Calculated properties

Task: estimate the rVV10 result for YFI2 [P63/mmc] (biaxially strained by +3% in the (11-20) plane).
Answer: lowest optical phonon at the zone centre (negative if imaginary) 11.42 cm⁻¹